DFT results

Br atom transfer from adsorbed SiHBr₃ to the Si-terminated (112) surface of tetragonal WSi₂, leaving SiHBr₂* was studied in harmonic transition-state theory on r²SCAN+rVV10//rev-vdW-DF2 (remark: the same calculation in rev-vdW-DF2 missed its lab check on barriers), where its log10 of the forward rate constant in s⁻¹ (200 °C) equals 8.5, its log10 of the forward rate constant in s⁻¹ (300 °C) equals 9.2, its log10 of the forward rate constant in s⁻¹ (400 °C) equals 9.7, its log10 of the backward rate constant in s⁻¹ (300 °C, per site at unit coverages) equals -5.5 and its log10 of the reaction probability per collision from the gas (300 °C) equals -3.4.
one N atom replacing one O atom in amorphous In-Ga-Zn oxide (In:Ga:Zn atomic ratio 5:1:6) (charge -1, as a nitride ion, with N bonded to Zn at 1.93 Å, Zn at 1.97 Å, In at 2.04 Å, In at 2.09 Å) was studied in DFT (r2SCAN) (remark: a learned potential made the glass), where its highest harmonic wavenumber of the defect's atoms, with the host held equals 710 cm-1 and its Bader charge of that N equals -1.49 e.